Computed values

* water-solvated [Hf(SO4)2(H2O)4] complex, dodecahedral, singlet, ligand bound by 4 sulfuryl O; ligand, in any protonation state: sulfate: B3LYP-D4/C-PCM with no outer waters highest harmonic wavenumber 3817 cm-1
* low-density amorphous structure of InGaZnO4 at 5.24 grams per cubic centimetre, H atom (neighbours Zn at 1.74 Å (which has 3 O), Zn at 1.76 Å (4 O); nearest O at 2.39 and 2.49 Å) with the most spin in its sphere at interstitial H (charge 0; as H on metal; nearest metals Zn at 1.7 Å, Zn at 1.8 Å, In at 3.0 Å, Zn at 3.1 Å and Ga at 3.5 Å): HSE06 on r²SCAN geometries (remark: a learned potential made the glass; the structure isn't a minimum in HSE06; this form is never the stable one in HSE06) net s spin on the atom (in its PAW sphere) 0.225 electrons
* dissociative electron attachment to gas-phase AsH2(CF3) producing AsH2⁻ and CF3: PBE0-D3(BJ)//ωB97X-D3(BJ) (remark: not checked against measurements) thermochemical threshold energy at 0 K 1.43 eV
* reaction NiO(OH)(g) + e⁻ → Ni(OH)⁻(g) + O(g): ωB97M-V//ωB97X-D3(BJ) (remark: not checked against measurements; a ground state's spin is unsure) thermochemical threshold energy at 0 K 2.71 eV
* Cu8Rb3S6 (space group #12), r2SCAN structure, axes b < c < a: PBEsol + Boltzmann transport with a constant mean free path (remark: the same calculation in r2SCAN missed its lab check; so anisotropic that a polycrystal's value can lie far from the mean) ordinary weak-field Hall coefficient at 295 K (negative if electron-like) (averaged over directions) -1.40 ×10⁻¹⁰ m³/C
* Se(SH)(g) + e⁻ → Se(g) + SH⁻(g): ωB97M-V//ωB97X-D3(BJ) (remark: not checked against measurements) thermochemical threshold energy at 0 K 0.42 eV
* In-Ga-Zn oxide (amorphous, 2:1:1 metal atomic ratio), O atom (neighbours Zn at 1.92 Å (which has 4 O), In at 2.06 Å (6 O), In at 2.13 Å (6 O), In at 2.23 Å (5 O); 3.37 Å from the defect) at an O vacancy holding one H (charge -1; as H on metal; the missing O was bonded to 1 In and 2 Ga; nearest metals Ga at 1.9 Å, In at 2.0 Å, Ga at 2.7 Å, Zn at 3.1 Å and Zn at 3.3 Å): DFT-r2SCAN (remark: such values missed their lab check; a learned potential made the glass; it may ionize in a larger cell; metals trap two of the electrons, and in HSE06 such forms are almost never as stable as charge +1) quadrupole coupling C_Q of ¹⁷O -1.67 MHz, field-gradient asymmetry η 0.32
* In-Ga-Zn oxide (amorphous, 1:3:2 metal atomic ratio), In atom (bonded to 5 O; 3.65 Å from the defect) at interstitial H (charge +1; as a hydroxyl; nearest metals Zn at 2.2 Å, Zn at 2.4 Å, Ga at 2.4 Å, Zn at 2.5 Å and Zn at 2.5 Å): HSE06 on r²SCAN geometries (remark: such values missed their lab check, which had only other elements; a learned potential made the glass) quadrupole coupling C_Q of ¹¹⁵In -171 MHz
* the gas-phase ion-pair formation e⁻ + HfHCl → HfH⁺ + Cl⁻ + e⁻: CCSD(T)//ωB97X-D3(BJ) (remark: not checked against measurements) thermochemical threshold energy at 0 K 8.46 eV
* the gas-phase dissociative electron attachment e⁻ + PH2(OSiMe3) → PH(OSiMe3)⁻ + H: PBE0-D3(BJ)//ωB97X-D3(BJ) (remark: not checked against measurements) thermochemical threshold energy at 0 K 2.33 eV
* gaseous ethyldimethylamine (NEtMe2), C atom (bonded to 3 H and N; one of 2 alike), isolated molecule: PBEsol ΔSCF on r²SCAN+rVV10 geometries core-level C 1s binding energy (from the vacuum level, calibrated to one measured line) 291.16 eV, core-level C 1s binding-energy shift (relative to C bonded to 4 H in gaseous CH4) 0.32 eV
* V_O in a-In-Ga-Zn-O (In:Ga:Zn = 3:2:1), 174-atom sample no. 6, Fermi level at the conduction band minimum, against ½O2: DD-PBE0 (remark: a learned potential made the glass; not checked against measurements) lowest formation energy plus long-range migration barrier (charge +2) 4.14 eV
* scission of surface-bound CH2C(O)CHC(C)O into surface-bound CH2C(O)CHCO and a carbon adatom on Ru(0001): rev-vdW-DF2 (remark: not checked against measurements) reaction energy (each species adsorbed separately) -0.44 eV
* N at O's lattice site in an m-HfO2(010) stack between W(110) electrodes, 1.5 Å from the electrode's outer plane at interface 1, at a site bonded to 1 Hf + 2 W, 9.4×10¹³ per cm²: DFT-r2SCAN (remark: one site in one model; the defect moves or rebonds away from this site) number of Bader electrons that the electrode gains from the defect -0.36, length of the N atom's shortest bond, to W 2.1 Å, Bader charge of the N atom -1.69 e
* bare Co(0001) slab, reaction Ru(EtCp)2 → C14H17Ru* + H* (by C-H scission; Ru(EtCp)2 = bis(ethylcyclopentadienyl)ruthenium) at a full inhibitor layer of acetic acid (bound by AcOH → C2H3O2* + ½ H2; 6.8 per nm²), 1.47 nm² cell: r²SCAN+rVV10 (remark: an unconfirmed saddle; the inhibitors move aside, over an unknown barrier) reacting C-H distance at the transition state 1.75 Å, reacting H-Co distance at the transition state 1.61 Å, reacting C-Co distance at the transition state 3.02 Å
* am-SiO2 with a surface F concentration of 4.1 at./nm², surface F atom (bonded to Si, and to Hf of the adsorbate; 0.5 Å below the adsorbate-free surface's top heavy atom) beside intact adsorbed HfCl4, coverage 0.69 per nm²: r²SCAN ΔSCF on r²SCAN+rVV10 geometries (remark: its lab check passed, but had no case like this; one small patch, and a learned potential made the glass; the surface is metastable, as it has a lower form) core-level F 1s binding energy (from the vacuum level of the adsorbate-free surface, calibrated to one measured line) 693.78 eV
* gas-phase dissociative ionization e⁻ + MoCl5(SMe) → MoCl4(SMe) + Cl⁺ + 2 e⁻: ωB97M-V//ωB97X-D3(BJ) (remark: not checked against measurements; spin-contaminated) thermochemical threshold energy at 0 K 14.09 eV
* reaction Ru(Cp)* → Ru* + (Cp)* on Al-terminated RuAl(100): RPBE//rev-vdW-DF2 (remark: this method puts whole depositions too far uphill) reaction energy (each species adsorbed separately) 1.42 eV
* *CH3N(C)CH2 + *O → *CH3N(C)CH + *OH on Ni(111): r²SCAN+rVV10//rev-vdW-DF2 (remark: the same calculation in rev-vdW-DF2 missed its lab check) activation barrier from the separately adsorbed reactants 1.50 eV
* the aqueous equilibrium [In(C3H4N2)(H2O)5]³⁺ ⇌ [In(C3H4N2)(OH)(H2O)4]²⁺ + H⁺, ligand, in any protonation state: pyrazole: LC-ωPBE-D3(BJ)/SMD//B3LYP-D4 with no outer waters and a literature proton hydration energy (remark: the same calculation in ωB97M-V/SMD missed its lab check; the method's mean absolute error on like measurements is 4.1 log units; a structure keeps a stray imaginary mode) pKa at 25 °C 0.5
* beta-Si3N4 (space group P63/m), Ti on Si's site, charge -1, spin 1/2, about Cs symmetry, nucleus: Ti with 4 N at 1.93 to 1.99 Å, part of the defect and with the most spin: DD-PBE0 on HSE06 geometries net spin on the atom (in its Voronoi cell) 0.842 electrons
* CH2CNC* dissociation into CH2C* and CN* on Ir(111): optB88-vdW//rev-vdW-DF2 (remark: not checked against measurements) reaction energy (each species adsorbed separately) -0.49 eV
* rutile TiO2–SiO2 with (001) superlattice ordering, 3 and 3 cation planes in turn, stress-free, space group Amm2, the ideal rutile cell's axes a ≤ b, single domain at 0 K and fixed strain: DFT-PBEsol (remark: the same calculation in r2SCAN+rVV10 missed its lab check; the cell is polar, so this may be a frozen ferroelectric's response; undoped rutile TiO2 comes out much too soft) lowest principal static permittivity 22.6, middle principal static permittivity 26.3, highest principal static permittivity 56.5
* surface reaction SiCl2CH2CHCH2* → SiClCH2CHCH2* + Cl* on the Ni-terminated δ-Ni2Si(100) surface (axes b < a < c): RPBE//rev-vdW-DF2 activation barrier from the adsorbed reactant 0.32 eV
* Nb2CS MAX phase, r2SCAN structure: PBEsol + Boltzmann transport with a constant mean free path (remark: the same calculation in r2SCAN missed its lab check; a component's sign depends on the scattering that is assumed; so anisotropic that a polycrystal's value can lie far from the mean) ordinary weak-field Hall coefficient at 295 K (negative if electron-like) (field along a) 0.530 ×10⁻¹⁰ m³/C, ordinary weak-field Hall coefficient at 295 K (negative if electron-like) (field along c) -0.100 ×10⁻¹⁰ m³/C, ordinary weak-field Hall coefficient at 295 K (negative if electron-like) (averaged over directions) 0.320 ×10⁻¹⁰ m³/C
* o-ZrO2 (Pca2₁, polar), (001) film at -2% biaxial strain, uniform polarization reversal through the tetragonal structure: DFT (LDA) (remark: not checked against measurements) switching barrier 38.8 meV per formula unit, spontaneous polarization (half the charge switched along c) 62.0 μC/cm²
* wurtzite AlN with In on 16.7% of the cation sites and Y on 16.7% of the cation sites, stress-free, one quasi-random Al32In8Y8N48 cell, single domain: r²SCAN+rVV10 clamped-ion piezoelectric constant e33 -0.57 C/m², internal-strain part of the piezoelectric constant e33 2.22 C/m², clamped-ion elastic constant C33 384 GPa
* monoclinic hafnia (space group #14), H-Al pair (H_i–Al_Hf), net spin 1 μB at charge +1 and 0 μB at charge 0: DD-r²SCAN (remark: the same atoms are lower as another defect; the host itself traps this carrier about as well) transition level above valence band (+1/0) 0.96 eV, transition level below conduction band (+1/0) 5.62 eV
* fluorite-type Ga2Pt: DFT-r2SCAN (remark: not checked against measurements) share of the Fermi surface area (open sheets) 85 %, share of the Fermi surface area (closed hole pockets) 15 %
* Ti_4 on graphene, lowest heaped or upright form: r²SCAN+rVV10 shortest Ti-Ti distance within the cluster 2.55 Å, shortest distance to a surface C atom 2.29 Å, net Bader charge on the cluster 2.13 e, net Hirshfeld spin moment on the cluster 4.4 μB, adhesion energy against the free cluster frozen in this shape (positive if bound) 4.39 eV
* the aqueous cleavage of the In-N bond of [In(OH)3-NH2]⁻ (a cluster model of InN in an alkali) by HF2⁻, 3 further explicit waters, etchant at 1 mol/L, a path on which the metal first binds the new group: PBE0-D3(BJ)/SMD//B3LYP-D4 (remark: this method missed its lab check; continuum solvation is poor at so high a charge; the metal has fewer neighbors than in many solids, so may react far more easily than its film; the metal may hold too few waters; ωB97M-V's barriers on metals are below measured ones) Gibbs energy barrier at 25 °C (largest rise from the reactants or any minimum reached first) 28.5 kJ/mol, log10 of the Eyring rate per bond in s⁻¹ (25 °C, 1 mol/L of etchant) 7.8
* lone Sb atom on a free-standing graphene membrane with a 21.8° tilt grain boundary consisting of pentagons and heptagons: HSE06+rVV10 on r²SCAN+rVV10 geometries (remark: the same calculation in r2SCAN+rVV10 missed its lab check) binding energy (at its deepest site, against the free atom, positive if bound) 0.20 eV, energy relative to the free atom (at the transition state for passing through) 8.16 eV, energy relative to an adatom on the pristine sheet (at its deepest site) -0.01 eV, energy relative to an adatom on the pristine sheet (at the transition state for passing through) 8.35 eV